Simulation summary

[rVV10] Ge2 S2 Se1 Sn2 Te1 in Pm, #6: minimum optical phonon frequency ω_min at the Γ point (imaginary modes negative) = 21.44 cm^-1
[PBEsol] Cr1 Ni5 in P4/mmm, #123 (remark: without LO-TO splitting): top zone-centre optical mode = 306 cm^-1
[r²SCAN] C1 Hf1 N1 V1 in P-6m2, #187: computed VBM–CBM gap = 0.00 eV
[PBEsol] Cl6 In1 Sc1 Tl2 in R3, #146, -3% uniaxial strain along [1-100]: minimum optical phonon frequency ω_min at the Γ point (imaginary modes negative) = 32.29 cm^-1, mean high-frequency relative permittivity = 4.090, direction-averaged n(0) = 2.022